With BEEF-vdW on rev-vdW-DF2 geometries, we obtain for an ordered monolayer of the thiol C11H24S (R-SH → RS* + ½ H2, R = undecyl) on clean (110) facet of RuAl (Γ = 3.99 molecules nm⁻², 1/cell) (remark: this kind of calculation missed its lab check; r2SCAN+rVV10's magnetism here may be an artefact; such changes were mostly too negative) a ΔWF upon coating of -1.07 eV. Calculations on gaseous BCl(NH3) (name: amminechloroboron) with binary-encounter-Bethe (BEB) theory on G0W0 levels//ωB97X-D3(BJ) (remark: not checked against measurements) yield an electron-impact TICS at 50 eV of 9.36 Å², an electron-impact TICS at 70 eV of 9.57 Å², an electron-impact TICS at 100 eV of 9.05 Å², an electron-impact TICS at 200 eV of 6.92 Å², an electron-impact TICS at 500 eV of 3.95 Å² and an electron-impact TICS at 1000 eV of 2.37 Å². With RPBE on r2SCAN geometries, we obtain for Sc impurity in cubic purple gold (Fm-3m) (rich limits from the elemental reference phases or the onset of spontaneous vacancy formation, neglecting secondary compound phases) (remark: the same calculation in r2SCAN missed its lab check) an Au-rich equilibrium activation enthalpy of diffusion via V_Al, with its most stable site as the zero of energy of 1.63 eV and an Al-rich equilibrium activation enthalpy of diffusion via V_Al, with its most stable site as the zero of energy of 2.26 eV. Calculations on F on the O site neighboring an O-site vacancy in A-type lanthanum(III) oxide (charge -2, spin 3/2, on the O site with 6 La at a mean 2.73 Å and the O site with 4 La at a mean 2.39 Å, about Cs symmetry, nucleus: La with 6 O at 2.31 to 2.73 Å and 1 F at 2.96 Å, 3.83 Å from the atom with the most spin) with PBEsol on HSE06 geometries (remark: the ground state is unsure) yield a spin-up minus spin-down electron count in the atom's Voronoi cell of 0.151 electrons. Calculations on (001)-oriented polar orthorhombic Hf0.5Zr0.5O2 (space group Pca2_1) between short-circuited niobium-terminated NbN(111) electrodes (8 cation planes thick, ordered alloy, rock-salt NbN strained to fit the film, abrupt single-domain model, polarization counted from cubic fluorite, polarized from bottom to top, with one O moved from the film's outermost layer into the electrode at the bottom interface, one per 79 Å², neutral cell, planes counted from the interface that the polarization points away from) with r2SCAN+rVV10 (remark: not checked against measurements; an electrode reconstructed; the defect may be spread over several sites) yield a defect-induced Δ(E_band − E_F) in cation plane 7 of -0.01 eV and a defect-induced Δ(E_band − E_F) in cation plane 8 of -0.01 eV. Calculations on the reaction Se-Se + HBr → Se-Br + H-Se of one molecule with one Se-Se bond in amorphous GeSe2 network (at one 2.34 Å bond picked for a low transition state and for a low product, with the attacked Se bonded to 1 Se and 1 Ge, and the leaving Se to 1 Se and 1 Ge at an angle of 101° to the bond) with r2SCAN+rVV10 (remark: this method missed its lab check on reaction energies; a learned potential made the glass; counted from a lower form of the glass) yield a ΔE_rxn (vs. free molecule + empty glass, negative = favourable) of -0.13 eV. With rev-vdW-DF2, we obtain for dissociation of adsorbed N₂H₄ into 2 adsorbed NH₂ on Ru(101̄5) at an O precoverage of 8.9 nm⁻² (slab cell with a surface area of 1.35 nm²) (remark: not checked against measurements; the layer rearranges into a higher form than its reference, and a lower one may exist; the search may have missed a lower arrangement of the layer) an energy change of the surface reaction, each species adsorbed on its own of -1.25 eV. With LC-ωPBE-D3(BJ)/SMD//B3LYP-D4, we obtain for the wet-chemical oxidation of the silicon–germanium bond in SiF3–Ge(SiH3)3 (SiGe cluster model) by aqueous peracetic acid (with 3 extra water molecules treated explicitly, 1 mol L⁻¹ etchant, oxidation via a multistep mechanism) (remark: this method missed its lab check) a free energy of the pre-reaction complex with respect to the isolated reactants at 25 °C of 26.9 kJ mol⁻¹, a relative Gibbs energy of TS1 (Si-O bond forming and H transfer, 25 °C, separated reactants taken as zero) of 29.8 kJ mol⁻¹, a Gibbs energy change from the separated reactants to the first intermediate (adduct) at 25 °C of 23.3 kJ mol⁻¹, a free energy of the second transition state (formation of the Si–O bond) relative to the isolated reactants at 25 °C of 42.5 kJ mol⁻¹, a Gibbs free energy of the second intermediate (adduct) relative to the separated reactants at 25 °C of 20.4 kJ mol⁻¹ and a Gibbs energy of the third transition state relative to the separated reactants (Ge-O forms, Si-Ge breaks and O-O breaks, 25 °C) of 51.9 kJ/mol. Calculations on Os on Ti's site in tetragonal SrTiO3 (I4/mcm) (charge +2, spin 1, about C1 symmetry, nucleus: O with 1 Os at 1.88 Å, 1 Ti at 2.12 Å and 2 Sr at 2.71 to 2.79 Å, 1.88 Å from the atom with the most spin, mean of 2 alike) with PBEsol on HSE06 geometries (remark: some of the distortion may be the host's own; the sign means little, as η is near 1) yield a ¹⁷O quadrupolar coupling constant C_Q of -2.44 MHz. Calculations on near-interface N_O plus H in an a-Al2O3/a-InGa3Zn2O8 stack (a-InGa3Zn2O8 side of interface 1, d = 2.5 Å) with HSE06 (remark: one site in one model; the passivant doesn't stay bonded at the defect; this method missed its lab check) yield a one third of the trace of the 14N hyperfine tensor A, atom with the most spin, charge state +1 of 31.9 MHz. Calculations on O on the As site neighboring Si on the As site in gallium(III) arsenide (charge 0, Cs symmetry, local vibrational mode: the highest of 6) with r²SCAN yield a change in harmonic wavenumber when the defect's silicon-28 atom is replaced by silicon-30 of -10.9 1/cm. Calculations on a W atom (bonded to 1 O at 2.23 Å, 8 W at 2.67 to 3.27 Å and 2 Al at 3.00 to 3.13 Å; in the electrode's outer plane) in a stack of amorphous Al2O3 sandwiched between two W(110) electrodes with r²SCAN (remark: one small model of the interface; the stack has a lower, rebuilt form) yield a net atomic charge of W from Bader analysis of the ground state of 0.10 e. Calculations on the etch reaction LaCl3(s) + Hacnac(g) → LaCl2(acnac)(g) + HCl(g) (acnac = 4-iminopent-2-en-2-olate) of LaCl3 (bulk) (P63/m) with RPBE//r2SCAN+rVV10 (remark: only r2SCAN+rVV10 has a lab check's verdict) yield an overall reaction energy per atom removed of 1.41 eV. With HSE06, we obtain for Pt on the Zn site in orthorhombic MgO2Zn (Pmc21) (ordered structure, atoms exchanged with the bulk elements) (remark: a hybrid suits this metal reservoir poorly; not checked against measurements) a defect formation energy at the valence band maximum (q = -2) of 12.00 eV. Calculations on In on Zn's site next to a vacancy of O in wurtzite ZnO (P63mc) (net spin 0 μB at charge +3 and 1 μB at charge +2, in a metastable form at charge +3) with HISS (remark: one charge is never the lowest (negative U); the pair isn't bound at some charges; this method missed its lab check) yield a triple donor level (+2/+3) above E_v of 1.01 eV and a triple donor level (+2/+3) below E_c of 2.45 eV. With PBEsol on HSE06 geometries, we obtain for Hf on the Al site neighboring Zr on the Al site in aluminum nitride (charge -1, spin 1/2, about Cs symmetry, nucleus: Zr with 5 N at 2.11 to 2.67 Å, part of the defect and with the most spin) (remark: hardly checked against measurements for such a metal; much of the isotropic part may be the PAW potential's error; the isotropic part is numerically unsure by about 3 MHz; the orbital term is left out, and may be large; the isotropic part lacks core polarization) an a_iso(⁹¹Zr) of 8.69 MHz. With PBEsol with a finer k-mesh on r2SCAN+rVV10 geometries, we obtain for a wurtzite Al0.67Sc0.33N(0001) capacitor with Ru(0001) electrodes under short-circuit boundary conditions (8 cation planes thick, ordered alloy with zigzag chains of the rarer cation, hcp Ru strained to fit the film, abrupt single-domain model, with 2/3 N added for each outermost cation at its top interface, polarized toward the top interface) (remark: the same calculation in HSE06 missed its lab check) an n-type SBH (polarization away from the interface) of 1.15 eV, an electron injection barrier at the electrode to which the polarization points of 1.80 eV, a hole SBH at the interface on the tail side of the polarization vector of 1.69 eV and a Φ_p (P pointing toward the interface) of 1.05 eV. Calculations on Cr on the Ga site in cubic Al3GaP4 (P-43m) (ordered structure, atoms exchanged with the bulk elements) with HSE06 (remark: a hybrid suits this metal reservoir poorly; not checked against measurements) yield a formation energy (E_F = E_g/2) of 1.50 eV, a preferred defect charge q with the electron chemical potential at mid-gap of 0.00 e, a defect formation energy at the valence band maximum (q = +1) of 1.09 eV, a defect formation energy at the valence band maximum (q = 0) of 1.50 eV, a defect formation energy at the valence band maximum (q = -1) of 2.75 eV and a defect formation energy at the valence band maximum (q = -2) of 5.03 eV. Calculations on the band of the O-H stretch of hydrogen-bonded OH bonded to Si (2 modes per cell) at the reacting site after the step O-H* + MoO2Cl2 → O-MoO2Cl* + HCl on OH/Si(111) at 1 ML coverage (one OH atop each surface Si) (in-plane cell area of 1.2 nm²) with rev-vdW-DF2 (remark: not checked against measurements; an idealized termination; the product may have lower forms) yield an I_IR per cell (E ⊥ surface) of 91 km/mol. With LAK on r2SCAN geometries, we obtain for a Zn atom (bonded to 4 O; 3.81 Å from the defect) at an O vacancy (charge 0; the missing O was bonded to 1 In and 3 Zn; nearest metals Zn at 1.6 Å, In at 1.6 Å, Zn at 2.2 Å, Zn at 2.8 Å and In at 3.3 Å) in amorphous In-Zn oxide (In:Zn = 1:2) (remark: such values missed their lab check; a learned potential made the glass; it may ionize in a larger cell) a ⁶⁷Zn C_Q of -10.9 MHz. Calculations on SiBr2 adsorbed on the Si-terminated NbSi2(10-12) surface precovered with 15.6 Si atoms/nm² (in-plane cell area 1.53 nm²) with rev-vdW-DF2 (remark: the surface itself rearranges; an adsorbed state may be short-lived; the layer has a lower arrangement that the search missed; the layer is metastable) yield a shortest bond from adsorbate Si to surface Si of 2.33 Å and a longest Br–Si bond in the adsorbed species of 2.26 Å. Calculations on an F atom (bonded to P) of intact adsorbed PF5 on hydroxylated α-Al2O3(0001), with 15.3 bridging OH per nm² (coverage 0.73 per nm²) with r2SCAN ΔSCF on r2SCAN+rVV10 geometries (remark: not checked against measurements; at best metastable, as a reacted form is lower; a bond of the surface opens) yield a ΔBE F 1s vs. gaseous PF5 reference averaged over 5 F atoms bonded to P of -3.94 eV, an initial-state effect on the fluorine 1s binding-energy shift with respect to F bound to P in gas-phase PF5, an average over 5 such atoms of -3.01 eV and a final-state (screening) contribution to the F 1s binding-energy shift relative to F bonded to P in gaseous PF5, averaged over 5 such atoms of -0.93 eV. With r2SCAN+rVV10, we obtain for one H2O molecule in amorphous Nb2O5 network (at one cell's bottleneck, in a ring of 5 Nb and 5 O atoms, centred 1.65 Å from the nearest atom of the undisturbed glass, closest contact H to O 2.17 Å, at the transition state) (remark: a learned potential made the glass; bonds of the glass change; for the intact gas, which may also react with the glass; one of the path's saddles is unconfirmed, so the barrier may be too low; a lower path may be missing) a rigid-host harmonic frequency ω of guest mode 7 (in descending order of frequency) of 380 1/cm and a rigid-host harmonic frequency ω of guest mode 8 (in descending order of frequency) of 340 1/cm. Calculations on a ZrS2-supported SnSSe layer (S-Sn-Se bottom to top) in the registry halfway between AbC AbC and AbC BcA (bottom-up stacking notation, uppercase anions, strained into a commensurate 1×1 cell) with rev-vdW-DF2 (remark: not checked against measurements) yield an electrostatic potential jump from the vacuum below to the vacuum above of 300.3 mV.